{"formula": "C_2O≡Si• center near the SiO2/3C-SiC(001) interface", "case": "0.7 Å into the 3C-SiC from interface 1, total charge 0, reaction: Si• + H2 → Si-H + H", "xc": "r2SCAN+rVV10", "remark": "one path at one site in one model; the end is hardly a minimum; the same calculation in HSE06 missed its lab check", "energy of the transition state relative to the final state [eV]": 0.02, "energy of reaction (final minus initial state) [eV]": 0.67}
{"formula": "amorphous SiO2 with 4.1 OH per nm²", "case": "etch step (*O)SiF3 + HF(g) + NH3(g) → *OH + NH3(g) + SiF4(g) (HF breaking the last Si-O back bond, with NH3 as the proton's relay; once the site has reacted with 1 HF), at a site where one Si atom starts bonded to F at 1.56, F at 1.57, F at 1.57, O at 1.59 Å, 1.45 nm² cell", "xc": "ωB97M-V//r2SCAN+rVV10 with a CCSD(T) cluster correction", "remark": "r2SCAN+rVV10 missed its lab check on barriers; a barrierless path may exist; a higher saddle may lie on the way; one patch of a glass that a learned potential made; one site of one small amorphous model; the product is barely a minimum; the saddle covers only a later part of the step; the saddle covers only part of the step; the surface is metastable, as it has a lower form", "energy barrier of the back reaction from the adsorbed products [eV]": 0.06}
{"formula": "model 2 of the SiO2/Si(001) interface", "case": "Si dangling bond (backed by three Si, a model of the Pb1 centre) near the interface, 1.1 Å into the Si from interface 2, total charge 0, reaction: Si• + HF → Si-F + H", "xc": "r2SCAN", "remark": "one path at one site in one model; the released atom ends up bonded, not free; an end point may not be fully relaxed; the products have a lower arrangement; not checked against measurements", "energy of the transition state relative to the final state [eV]": 1.47, "energy of reaction (final minus initial state) [eV]": -0.19}
{"formula": "(2×1) Si(100) with F on every dimer atom, one each", "case": "etch step Cl(g) → Cl (on its neighbour Si), with none of the surface's bonds parted (the first reaction of Cl• near the Si-Si back bond of (*Si)2SiF2; once the site has reacted with 1 F2), 1.18 nm² supercell", "xc": "HSE06-D3(BJ)//r2SCAN+rVV10", "remark": "this method missed its lab check on barriers; a barrierless path may exist; a lower path may exist; another bond may react more easily; its electronic state is in doubt; semilocal DFT tends to lower or remove radicals' barriers; the etchant has already bound at the start; the path was followed in a higher electronic state; the saddle covers only part of the step; the saddle may be that of another motion", "activation barrier in the reverse direction [eV]": 0.29}
{"formula": "β-Si3N4(0001) with surface group densities of 6.0 nm⁻² for NH2 and 6.0 nm⁻² for NH", "case": "etch step (*N)2(*NH)Si(OH) + H2O(g) + NH3(g) → (*N)2Si(OH)2···*NH2 + NH3(g) (H2O adding across the Si-N back bond (to *NH), with NH3 as the proton's relay), cell area 1.50 nm²", "xc": "RPBE//r2SCAN+rVV10", "remark": "r2SCAN+rVV10 missed its lab check on barriers; a higher saddle may lie on the way; a lower path may exist; the saddle covers only a later part of the step; the saddle covers only part of the step", "energy barrier for the back reaction from the adsorbed product complex [eV]": 1.22}